scalar-relativistic r²SCAN gives an isolated pair of neutral H and Ne atoms (lowest electronic state found) an E(HOMO) at a distance of 1.2 Å of -5.01 eV, an E(HOMO) at a distance of 1.3 Å of -5.57 eV, an E(HOMO) at a distance of 1.4 Å of -6.07 eV, an E(HOMO) at a distance of 1.5 Å of -6.50 eV, an E(HOMO) at a distance of 1.6 Å of -6.85 eV and an E(HOMO) at a distance of 1.8 Å of -7.36 eV.
r²SCAN+rVV10 gives a C atom (in C8H12HfNO2; bonded to H and 2 O) of the adsorbed product of the step O-Hf(C5H5)(NMe2)2* + HCOOH → O-Hf(C5H5)(NMe2)(O2CH)* + HNMe2 (earlier: HfCp(NMe2)3 binds at O-H and loses NMe2 as HNMe2) on (101) face of alpha-cristobalite SiO2 carrying 4.9 hydroxyls per square nanometre as single silanols (0.61 nm⁻² coverage) (remark: the product may have lower forms) a bond distance R(C–H) of 1.10 Å, a shortest C–O bond length of 1.26 Å, a longest C–O bond of 1.27 Å and a vertical distance above the highest heavy atom of the adsorbate-free surface of 2.3 Å.
PBEsol ΔSCF on r²SCAN+rVV10 geometries gives a C atom (bonded to 2 H and 2 C; one of 2 alike) of intact adsorbed tricarbonyl(1,3-cyclohexadiene)ruthenium on bare Ru(0001) (coverage 0.99 per nm²) (remark: not checked against measurements; at best metastable, as a reacted form is lower; a charge-transfer final state, so the main line may lie higher) a core-level C 1s binding-energy shift (relative to C bonded to 2 H and 2 C in gaseous Ru(chd)(CO)3, after adding the adsorbate-free surface's work function) of -0.75 eV.
RPBE + harmonic transition-state theory on rescaled r²SCAN geometries and vibrations gives interstitial H (H_i) diffusion in NbAl3 (niobium trialuminide) in I4/mmm, tetragonal ([001] direction, where diffusion is slowest, tunnelling not included) (remark: not checked against measurements) a common logarithm of the diffusion constant in m² s⁻¹ at 100 °C of -18.0, a common logarithm of the diffusion constant in m² s⁻¹ at 400 °C of -12.2, a common logarithm of the diffusion constant in m² s⁻¹ at 800 °C of -9.6, an effective activation energy of diffusivity, −kB d(ln D)/d(1/T), at 400 °C of 0.96 eV and a log₁₀ of the diffusivity prefactor in m²/s at 400 °C of -5.0.
ωB97M-V//ωB97X-D3(BJ) predicts that gaseous Zr(MeCp)Me⁻ (quartet, anion of: methyl(methylcyclopentadienyl)zirconium) (remark: a ground state's spin is unsure) has a ΔE_elec (doublet − quartet) of -0.17 eV.
optB88-vdW//rev-vdW-DF2 gives NO adsorbed on Co/Si-terminated CoSi2(110) (A = 1.21 nm²) (remark: not checked against measurements) an E_ads per adsorbate at 0.8 nm⁻² (average, negative = bound) of -2.15 eV, an E_ads per adsorbate at 3.3 nm⁻² (average, negative = bound) of -2.15 eV, an E_ads per adsorbate at 4.9 nm⁻² (average, negative = bound) of -2.11 eV, an E_ads per adsorbate at 6.6 nm⁻² (average, negative = bound) of -2.12 eV, an E_ads per adsorbate at 8.2 nm⁻² (average, negative = bound) of -2.10 eV and an E_ads per adsorbate at 9.9 nm⁻² (average, negative = bound) of -2.07 eV.
LAK on r²SCAN geometries predicts that an O atom (bonded to 4 Zn; 3.81 Å from the defect) at an O vacancy (charge 0; the missing O was bonded to 4 Zn; nearest metals Zn at 1.5 Å, Zn at 1.6 Å, Zn at 2.3 Å, Zn at 2.4 Å and Zn at 3.6 Å) in amorphous gallium zinc oxide with an atomic Ga:Zn ratio of 1:5 (remark: such values missed their lab check; a learned potential made the glass) has a ¹⁷O NMR quadrupolar coupling parameter C_Q of -3.54 MHz.
PBEsol ΔSCF on r²SCAN geometries gives interstitial H in 2H-MoS2 in P63/mmc (2H polytype, at the measured lattice, charge -1, atom: S with 3 Mo at 2.39 to 2.41 Å, 4.5 Å from the defect) (remark: such values missed their lab check, which had only other elements) a S 2p core-level binding energy shift from the defect-free crystal of -0.44 eV.
r²SCAN+rVV10//PBE0-D3(BJ) gives the gas-phase reaction NiCp(NO) → Ni(NO) + Cp (remark: not checked against measurements) a ΔH_298K of reaction of 452.9 kJ mol⁻¹.
r²SCAN+rVV10 gives a vacuum-separated Hf0.5Zr0.5O2 (011) slab containing 8 cation planes and constructed from the non-centrosymmetric orthorhombic structure (space group Pca2_1) (polar axis c, Hf and Zr in alternate planes, at -3% biaxial strain, with 1 × (OH⁻ added on the positive face and H⁺ added on the negative face) per 35 Å² cell) (remark: not checked against measurements) a surface energy per unit area (mean of both faces, relative to the equally strained crystal and free H2O at 0 K) of 1.37 J m-2, an energy relative to the bulk monoclinic (P21/c) phase without strain and free H2O at 0 K of 491.1 meV per cation and a ΔE_bulk of the parent crystal at the same strain vs. the strain-free m-phase (P21/c) of 115.3 meV per cation.
r²SCAN+rVV10 gives the reaction Si2H6(g) + H* → SiH3* + SiH4(g) (exchange with a surface group; the molecule's Si atom gives one of its own H atoms to the leaving group, and takes the surface's) at a surface Ge atom on Ge(110)-H surface (surface supercell of 1.36 nm²) (remark: not checked against measurements) an adsorption energy before reaction (negative if bound) of -0.23 eV, a reaction energy ΔE, separated reactants → separated products of -0.35 eV, a reaction energy to the adsorbed product state, referenced to the separated reactants, before desorption of -0.51 eV and a desorption energy E_des (gaseous product) of 0.16 eV.
CCSD(T)//ωB97X-D3(BJ) gives the reaction TeO(OH)(g) → Te(OH)(g) + O(g) (remark: not checked against measurements) a BDE at 0 K of 3.85 eV.